| Compound | Space group | System | Functional | Remark | Result |
|---|---|---|---|---|---|
| Zr₂TaSi₂(100) slab | P4/mbm | slab thickness = 6.8 Å | TM | doubtful: it includes the strain energy of another functional's geometry | surface energy 3.0 J m-2 |
| BaSrMgTaO₆ | F-43m | neutral antisite Mg on the Sr sublattice, supercell size: 40 atoms | r2SCAN+D3(BJ)-ATM | - | DOS near EF (about ±0.4 eV) 0.690 states/eV per atom |
| MgZrN₂(110) slab | I4₁/amd | slab thickness = 7.9 Å | PBEsol | - | surface energy 2.7 J m-2 |
| PbSn₂Te₃(100) slab | Immm | slab thickness = 9.0 Å | HSE06 | - | electron affinity 3.7 eV |
| V₃Ga₂ | - | (100)-oriented slab, thickness of about 10 Å, with substitution of the outermost Ga by Al | PBEsol | doubtful: the cells may be in different spin or electronic states, so their differences needn't come from the stated change | magnetic moment 0.0 Bohr magnetons per atom |
| YScPt₂(110) slab | Fm-3m | slab thickness = 9.5 Å | HSEsol | doubtful: it includes the strain energy of another functional's geometry | surface energy 1.2 J m-2 |
| Hf₂NiC | Cmcm | - | r2SCAN+rVV10 | - | DOS near EF (about ±0.2 eV) 0.386 states/eV per atom |
| Y₃UBi₄ | Pm-3m | - | LDA | - | formation enthalpy -0.6 eV atom⁻¹ |
| α-divanadium pentoxide | Pmmn | Ni substitutional on vanadium, 1 out of 8 | r²SCAN | - | net spin magnetisation per cell 1 Bohr magnetons; max. atomic spin moment ms 0.838 Bohr magnetons |
| PbSbO₂I | Cmcm | - | BEEF-vdW | doubtful: it includes the strain energy of another functional's geometry | formation enthalpy -1.2 eV atom⁻¹ |
| TlCoBiCl₆(11-20) slab | P312 | slab thickness = 10.0 Å | HISS | - | max. atomic spin moment ms 2.752 Bohr magnetons |
| IrB₃(11-20) slab | P-6m2 | slab thickness = 8.7 Å | LDA | - | DOS near EF (about ±0.2 eV) 0.417 states/eV per atom |
| HfSnPtS6 | - | Sb substituting for Pt in a sheet, 1 in 4 | PBEsol | doubtful | electron work function 5.7 eV |
| FeCo3Si4 | R3 | neutral Co-on-Si antisite (next to 5 Co, 2 Fe and 6 Si), 32-atom cell | r2SCAN+rVV10 | - | DOS near EF (about ±0.4 eV) 0.403 states/eV per atom; spin polarisation in the vicinity of the Fermi level -35.77 %; net spin magnetisation per cell 11.62 Bohr magnetons; max. atomic spin moment ms 1.825 Bohr magnetons |
| Mg₈Pt₂Bi₃(110) slab | Cmmm | slab thickness = 15.3 Å | r²SCAN | - | DOS near EF (about ±0.2 eV) 0.346 states/eV per atom |
| Ru₃CoAl₄ | P4/mmm | Ga substitutional on Co, 1 out of 4 | r²SCAN | - | substitution energy 0.5 eV |